Simulation summary

Task: estimate the RPBE-D3//r2SCAN+rVV10 result for EtSH adsorbed on bare β-Si3N4(0001) (coverage 0.67 per nm², intact) (remark: not checked against measurements; the surface is metastable, as it has a lower form; at best metastable, as a reacted form is lower in r2SCAN+rVV10).
Answer: adsorption energy, negative when adsorption is favourable -1.76 eV

Task: estimate the r2SCAN+rVV10 result for pyridine adsorbed on bare β-Ga2O3(010) (coverage 0.73 per nm², intact) (remark: the surface is metastable, as it has a lower form).
Answer: adsorption energy, negative when adsorption is favourable -2.17 eV

Q: What does rev-vdW-DF2//r2SCAN+rVV10 give for TiBr₄ adsorbed on OH-terminated amorphous Al₂O₃ (7.2 OH nm⁻²) (not dissociated, surface concentration 0.90E14 cm-2) (remark: not checked against measurements; partly dissociated, with a bond stretched by over 18%; one small patch, and a learned potential made the glass; the surface is metastable, as it has a lower form; a bond of the surface opens)?
A: The adsorption energy, negative when adsorption is favourable is -1.32 eV.

Task: estimate the optB88-vdW//rev-vdW-DF2 result for CH₃C(O)NCH₂ on the (101̄5) surface of ruthenium (remark: the same calculation in rev-vdW-DF2 missed its lab check).
Answer: surface binding energy of the adsorbate, Eb (negative if bound) -3.20 eV and ΔEf [CH₄(g)/NH₃(g)/H₂O(g)/H₂(g) reference] 1.62 eV

Task: estimate the vdW-DF2 result for hexafluoroacetylacetone (enol) adsorbed on bare NiAl(110) (coverage 1.08 per nm², intact) (remark: the same calculation in r2SCAN+rVV10 missed its lab check).
Answer: adsorption energy, negative when adsorption is favourable -0.47 eV

Q: What does RPA@PBEsol//r2SCAN+rVV10 give for aniline adsorbed on Si(111), with one H on each top Si atom (not dissociated, surface concentration 0.87E14 cm-2) (remark: not checked against measurements)?
A: The adsorption energy, negative when adsorption is favourable is -0.32 eV.

Q: What does HSE06-D3//r2SCAN+rVV10 give for HfCp(NMe2)3 adsorbed on hydroxylated wurtzite ZnO(10-10), with 3.0 terminal OH, 3.0 bridging OH and 3.0 H2O per nm² (not dissociated, surface concentration 0.75E14 cm-2) (remark: not checked against measurements; at best metastable, as a reacted form is lower in r2SCAN+rVV10)?
A: The adsorption energy, negative when adsorption is favourable is -0.95 eV.

Q: What does r2SCAN+rVV10 give for Ti(OiPr)4 adsorbed on Mo(110), with half a layer of O in threefold hollows (2×1) (coverage 0.55 per nm², intact) (remark: not checked against measurements; at best metastable, as a reacted form is lower in r2SCAN+rVV10)?
A: The adsorption energy, negative when adsorption is favourable is -2.62 eV.